Simulation summary

Within r²SCAN+rVV10, a surface Al atom (bonded to 5 O; 1.1 Å below the adsorbate-free surface's top heavy atom; one of 2 alike) beside reacted NF3 (split into NO (with O from the slab, with no bond to the surface) and 3 × F (on Al)) on bare (0001) surface of α-Al2O3 (areal coverage of 0.73 per square nanometer) (remark: other products may be lower) is found to have a length of the shortest aluminum–oxygen bond of 1.76 Å and a longest Al-O bond distance of 1.91 Å.